First-principles data

| Compound | Symmetry | System | Theory | Work function Φ [eV] |
|---|---|---|---|---|
| V4AlC2P | P-6m2 | (11-20) surface, 4.4 Å film | r2SCAN meta-GGA | 4.4 |
| Ca5PdAg4 | No. 123 | (101) surface, 14.1 Å thick film | optB88-vdW | 3.3 |
| Pt2Pd2Sn | - | film, in (100) orientation,, thickness ≈ 9 Å, indexed as {100} in the underlying tetragonal cell, Ni substituted for the outermost Pd | GGA-PBEsol | 4.9 |
| Cu2Sb2S5 | No. 12 | two-dimensional crystal, thickness 1 layer | r2SCAN+D3(BJ) | 6.0 |